{"compound": "gas-phase electron-impact dissociative ionization SiH3I + e⁻ → I⁺ + SiH3 + 2e⁻", "method": "r2SCAN-D4//ωB97X-D3(BJ)", "remark": "not checked against measurements", "0 K thermochemical limit for the reaction [eV]": 13.42}
{"compound": "an O vacancy in amorphous Ga2O3", "system": "180-atom sample no. 3", "method": "HISS + transition-state theory with r2SCAN prefactors", "remark": "a learned potential made the glass; not checked against measurements", "log₁₀(D / cm² s⁻¹) at 100 °C for E_F = E_CBM, including trapping at q = 0": -40.3, "log₁₀(D / cm² s⁻¹) at 200 °C for E_F = E_CBM, including trapping at q = 0": -32.3, "log₁₀(D / cm² s⁻¹) at 300 °C for E_F = E_CBM, including trapping at q = 0": -27.0, "log₁₀(D / cm² s⁻¹) at 400 °C for E_F = E_CBM, including trapping at q = 0": -23.2}
{"compound": "amorphous form of In2O3", "system": "O atom (bonded to 3 In at 2.04 to 2.06 Å), defect-free, melt-quenched sample 3", "method": "r2SCAN", "remark": "such values missed their lab check; a learned potential made the glass", "electric quadrupole coupling constant C_Q of the O-17 nucleus [MHz]": 4.89, "electric field gradient asymmetry parameter": 0.36}
{"compound": "monoclinic (P21/c) Hf0.5Zr0.5O2 with Al on 6.25% of the cation sites and compensating vacancies on 1.56% of the O sites", "system": "clamped to the polar phase's (001) plane at +1% biaxial strain, in its own lowest orientation, one quasi-random Hf15Zr15Al2O63 cell", "method": "r2SCAN+rVV10", "remark": "not checked against measurements", "average clamped static dielectric constant": 17.8, "static out-of-plane κ at fixed strain, long and twofold axes in the film plane": 20.6, "mean optical dielectric constant": 4.60, "smallest principal static relative permittivity, strain-clamped": 15.0, "intermediate principal static dielectric constant at constant strain": 17.7, "highest principal component of the static clamped-strain permittivity": 20.7}
{"compound": "[Mg(C2H4O7P2)(H2O)4]²⁻ anion in water", "system": "octahedral, singlet, ligand bound by 2 phosphoryl O, protonated at alcohol O; ligand, in any protonation state: 1-hydroxyethane-1,1-diphosphonate", "method": "B3LYP-D4/C-PCM with no outer waters", "d(O–H) of the most positively charged hydrogen [Å]": 0.970, "ZPE [kJ/mol]": 481.8, "CN of Mg": 6}
{"compound": "solid Ru(C5H4Me)(CO)2Cl", "system": "molecular crystal, space group P21/c, Z = 4 in the primitive cell", "method": "rev-vdW-DF2", "remark": "this method missed its lab check on differences between like compounds; melting and decomposition are ignored; this method overstates metal-organics' vapor pressures, on average over tenfold; this functional's sublimation energies depend on the pseudopotentials", "log10 vapour pressure (Pa) at 25 °C": -1.7, "log10 vapour pressure (Pa) at 50 °C": -0.4, "log10 vapour pressure (Pa) at 100 °C": 1.7, "log10 vapour pressure (Pa) at 150 °C": 3.3, "solid–vapour equilibrium temperature at 1 Torr [K]": 384}
{"compound": "second transition state in the aqueous oxidation of the Si-Ge bond of SiH2(OH)-GeH3 (a cluster model of SiGe) by peracetic acid", "system": "3 further explicit waters, etchant at 1 mol/L, multistep oxidation; at this point: 2 H transfers", "method": "ωB97M-V/SMD//B3LYP-D4", "Si(central)–Ge(leaving) Wiberg index": 0.92, "central Si atomic charge (IAO) [e]": 0.91, "charge of the departing Ge atom in the intrinsic atomic orbital basis [e]": 0.12}
{"compound": "C2H2 adsorbed on amorphous SiO2 with 4.1 OH per nm²", "system": "coverage 0.69 per nm², intact", "method": "r2SCAN+rVV10", "remark": "one small patch, and a learned potential made the glass; the surface is metastable, as it has a lower form; at best metastable, as a reacted form is lower in r2SCAN+rVV10; some Bader basins are ill defined", "Bader charge on the adsorbate (net, positive for electron loss) [e]": 0.04}
{"compound": "P21/c monoclinic phase of Hf0.5Zr0.5O2 with Eu dopants at 18.8% of cation sites and charge-neutralizing O vacancies at 4.69% of sites", "system": "zero stress, one Hf13Zr13Eu6O61 special quasirandom structure (SQS)", "method": "HSE06", "remark": "not checked against measurements; 4f levels left out", "theoretical band-gap energy (counting any defect levels) [eV]": 5.34}
{"compound": "Ru(0001), with a quarter layer of O in hcp hollows (2×2)", "system": "C atom (bonded to 3 H and Al) of intact adsorbed AlMe3, coverage 0.99 per nm²", "method": "RPBE ΔSCF on r2SCAN+rVV10 geometries", "remark": "its lab check passed, but had no case like this; partly dissociated, with a bond stretched by over 18%; at best metastable, as a reacted form is lower", "C 1s core-electron binding energy (CEBE) from E_F on a scale anchored to one measured line [eV]": 283.46}
{"compound": "AbA-BcB-AbA-BcB-stacked 4-layer MoS2", "system": "registry given bottom first, anions in caps, symmetric dual-gate FET doping, electronic T = 300 K, frozen ions", "method": "r2SCAN+rVV10", "remark": "not checked against measurements", "fraction of carriers in layer 3 from the bottom at an electron density of 1×10¹³ cm⁻²": 0.29, "fraction of carriers in layer 4 from the bottom at an electron density of 1×10¹³ cm⁻²": 0.22, "fraction of carriers in layer 1 from the bottom at an electron density of 3×10¹³ cm⁻²": 0.41, "fraction of carriers in layer 2 from the bottom at an electron density of 3×10¹³ cm⁻²": 0.08, "fraction of carriers in layer 3 from the bottom at an electron density of 3×10¹³ cm⁻²": 0.18, "fraction of carriers in layer 4 from the bottom at an electron density of 3×10¹³ cm⁻²": 0.33}
{"compound": "BF3 on p(2×2)-O/Ir(111), 0.25 ML O in fcc hollows", "system": "0.98 intact molecules per nm²", "method": "vdW-DF2", "remark": "a bond of the surface opens", "shortest B-O bond length between adsorbate and surface [Å]": 1.51}